orthorhombic WTaRe2Te8 (Imm2, orthorhombic) by DFT (r2SCAN) (remark: doubtful: the average over energy may be far from the value at the Fermi level itself, and can even change the other way) => average DOS within approximately ±0.4 eV of the Fermi level 0.534 states/eV per atom
rhombohedral Sr8Ir4CoPt3 (R3m, rhombohedral) by hybrid DFT (HSE06) => average DOS within approximately ±0.4 eV of the Fermi level 0.396 states/eV per atom, near-EF spin polarization -11.25 %, maximum spin magnetic moment on a single atom 2.071 Bohr magnetons
HfTiCr4 (Pmma) by DFT-PBEsol => average DOS within approximately ±0.4 eV of the Fermi level 0.699 states/eV per atom
tetragonal Hf4NiAs (P4/mcc, tetragonal) by DFT (r2SCAN) => average DOS within approximately ±0.4 eV of the Fermi level 0.779 states/eV per atom
VAg4 (C2/m) by hybrid DFT (HSE06) => average DOS within approximately ±0.4 eV of the Fermi level 0.266 states/eV per atom, maximum spin magnetic moment on a single atom 2.698 Bohr magnetons
trigonal ZrNbGaC (P-3m1, trigonal), P3m1 chemical order, 0% hetero-pairs by r²SCAN+rVV10 => average DOS within approximately ±0.4 eV of the Fermi level 0.348 states/eV per atom, configurational energy relative to the ordered P-6m2 structure containing 33% unlike pairs 18.30 meV/atom
tetragonal NiBi2O6 (P42/mnm, tetragonal), spins antiparallel between neighbouring (001) planes by DFT (r2SCAN) => average DOS within approximately ±0.4 eV of the Fermi level 0.326 states/eV per atom, maximum spin magnetic moment on a single atom 1.592 Bohr magnetons, total energy relative to the FM-initialised calculation 10.81 meV per Ni atom
trigonal Ta3Co7FeAl (P3m1, trigonal) by HSEsol => average DOS within approximately ±0.4 eV of the Fermi level 0.464 states/eV per atom, near-EF spin polarization -10.82 %, maximum spin magnetic moment on a single atom 3.071 Bohr magnetons
triclinic Sr3LaTa2Fe2O12 (P1, triclinic), spins antiparallel between neighbouring (001) planes by DFT-PBEsol => average DOS within approximately ±0.4 eV of the Fermi level 0.364 states/eV per atom, maximum spin magnetic moment on a single atom 3.683 Bohr magnetons, energy difference E − E(FM start) 45.39 meV per Fe atom
monoclinic NbMoSn2S8 (C2/m, monoclinic) by DFT-PBEsol => average DOS within approximately ±0.4 eV of the Fermi level 0.462 states/eV per atom
orthorhombic MgPt2 (Pnma, orthorhombic) by HISS => average DOS within approximately ±0.4 eV of the Fermi level 0.302 states/eV per atom
Zr4ZnCdC (P-1) by SOGGA => average DOS within approximately ±0.4 eV of the Fermi level 0.769 states/eV per atom
Mn3Zn11 (Immm), -3% biaxial strain in the (001) plane by DFT (LDA) => average DOS within approximately ±0.4 eV of the Fermi level 0.553 states/eV per atom, near-EF spin polarization -21.80 %, maximum spin magnetic moment on a single atom 2.888 Bohr magnetons
trigonal Pd9InPb2 (P-3m1, trigonal) by DFT (r2SCAN) => average DOS within approximately ±0.4 eV of the Fermi level 0.638 states/eV per atom
cubic NaTi2O4 (Fd-3m, cubic) by vdW-DF2 => average DOS within approximately ±0.4 eV of the Fermi level 0.421 states/eV per atom, energy relative to the Pnma phase 13.76 meV/atom
tetragonal Ni2SSe (I-4m2, tetragonal) by SCAN => average DOS within approximately ±0.4 eV of the Fermi level 0.575 states/eV per atom